DFT results

| compound | space group | case | method | cell parameter a [Å] | unit-cell parameter c [Å] | density ρ [g/cm³] | average distance from each atom to its closest neighbor [Å] | minimum distance from Te to its nearest neighbors [Å] | maximum distance from Te to its first-shell neighbors [Å] | experimental value |
|---|---|---|---|---|---|---|---|---|---|---|
| PdTe2 | P-3m1 | -0.8% biaxial strain in the (0001) plane | PBEsol | 4.009 | 5.111 | 8.442 | 2.691 | 2.691 | 2.691 | unstrained PdTe2 (CdI2 type, P-3m1): a = 4.04 Å, density 8.29 g/cm³ (polycrystal) |